Computed values

formula & symmetry & method & highest spin moment of any atom [Bohr magnetons] \\
\hline
Mn2CoZnF8 & P2/m & PBE+U & 4.709 \\